PBEsol on HSE06 geometries predicts that Cd_Sn in rutile SnO2 (charge +1, spin 3/2, about C1 symmetry, nucleus: Sn with 6 O at 1.99 to 2.11 Å, 2.11 Å from the atom with the most spin) (remark: another electronic state than HSE06's; the isotropic part lacks core polarization) has an isotropic ¹¹⁹Sn hyperfine coupling constant A_iso of 56.4 MHz and a ¹¹⁹Sn dipolar hyperfine coupling T (A∥ = a_iso + 2T) of 0.52 MHz.